Calculated properties

HSE06 with spin–orbit coupling gives AuCl in I4_1/amd an intrinsic a-axis thermopower at 900 K of -865 μV/K and a Sc (undoped, 900 K) of -282 μV/K.